GGA-PBEsol run on GdHg, (110) slab, about 13 Å thick, with Lu for the outermost Gd finished: N(E) within ~0.2 eV of E_F = 1.068 states/eV per atom, spin polarisation in the vicinity of the Fermi level = 7.94 %, largest single-site spin moment (m_max) = 7.220 Bohr magnetons
mBEEF run on Hf6In5Sb (space group Cmmm, No. 65), (010) face, 6.6 Å film finished: N(E) within ~0.2 eV of E_F = 0.868 states/eV per atom
GGA-PBEsol run on Ir7Rh3 (space group C2/m, No. 12) finished: N(E) within ~0.2 eV of E_F = 1.004 states/eV per atom
HSE run on Ti2InN (space group R3m) finished: N(E) within ~0.2 eV of E_F = 0.412 states/eV per atom, mean carrier speed at the Fermi energy = 3.857 10⁵ m/s
HSE run on PdAuSn (space group I4mm, No. 107), (110) face, 10.0 Å film finished: N(E) within ~0.2 eV of E_F = 0.232 states/eV per atom
r²SCAN run on Y3Au2Zn (space group P4/mmm, No. 123), (110) face, 7.5 Å film (remark: doubtful) finished: N(E) within ~0.2 eV of E_F = 0.941 states/eV per atom
vdW-DF2 run on La3Rh2PtSn3 (space group P-62m, No. 189), (10-10) face, 19.4 Å film finished: N(E) within ~0.2 eV of E_F = 0.649 states/eV per atom
MS1 run on NbCuAl (space group I4mm, No. 107), (110) face, 16.2 Å film finished: N(E) within ~0.2 eV of E_F = 0.466 states/eV per atom
GGA-PBEsol run on AuSn2Bi (space group R-3m), (11-20) surface, 8.5 Å film (remark: doubtful) finished: N(E) within ~0.2 eV of E_F = 0.509 states/eV per atom
GGA-PBEsol run on RhPd2Cu5 (space group I4/mmm, No. 139), (100) face, 7.6 Å film (remark: doubtful) finished: N(E) within ~0.2 eV of E_F = 0.958 states/eV per atom
r²SCAN run on BaAu5 (space group P6/mmm, No. 191), (10-10) face, 8.0 Å film finished: N(E) within ~0.2 eV of E_F = 0.608 states/eV per atom
GGA-PBEsol run on YZrHCl (space group R3m), (11-20) surface, 3.5 Å film finished: N(E) within ~0.2 eV of E_F = 1.063 states/eV per atom
HSE run on NpSi (space group Cmcm, No. 63), (001) face, 17.0 Å film finished: N(E) within ~0.2 eV of E_F = 0.761 states/eV per atom
GGA-PBEsol run on SrMgAg2In2 (space group P-3m1, No. 164), (11-20) face, 9.4 Å film (remark: doubtful) finished: N(E) within ~0.2 eV of E_F = 0.580 states/eV per atom
HSEsol run on Co5CuGa4 (space group P4/mmm, No. 123), (110) face, 8.0 Å film finished: N(E) within ~0.2 eV of E_F = 0.177 states/eV per atom, spin polarisation in the vicinity of the Fermi level = 41.90 %, largest single-site spin moment (m_max) = 1.940 Bohr magnetons
HSE run on Y3Cu2In3 (space group P-62m, No. 189), (10-10) face, 6.5 Å film (remark: doubtful) finished: N(E) within ~0.2 eV of E_F = 0.869 states/eV per atom
r²SCAN run on PdAgZnIn (space group F-43m, No. 216), (110) face, 4.5 Å film finished: N(E) within ~0.2 eV of E_F = 0.458 states/eV per atom
GGA-PBEsol run on ZrTa5Ru6 (space group P2/m), (001) surface, 13.6 Å film finished: N(E) within ~0.2 eV of E_F = 0.675 states/eV per atom
MS0 run on V3Mo2Ru (space group P4/mmm, No. 123), (110) face, 6.4 Å film finished: N(E) within ~0.2 eV of E_F = 0.980 states/eV per atom
GGA-PBEsol run on In3Se (space group R-3m, No. 166), (11-20) face, 5.9 Å film finished: N(E) within ~0.2 eV of E_F = 0.281 states/eV per atom
HSE run on Ge3C (space group Imm2, No. 44) finished: N(E) within ~0.2 eV of E_F = 0.123 states/eV per atom
HSE run on PtAg2, (10-11) slab, about 11 Å thick ({511} on the underlying cubic axes), with Pd for the outermost Ag finished: N(E) within ~0.2 eV of E_F = 0.355 states/eV per atom
GGA-PBEsol run on K2PdNiH6 (space group P-3m1), (11-20) surface, 8.4 Å film finished: N(E) within ~0.2 eV of E_F = 0.097 states/eV per atom
HSE run on AuNi3Sn3 (space group Cm, No. 8), (010) face, 6.0 Å film finished: N(E) within ~0.2 eV of E_F = 0.409 states/eV per atom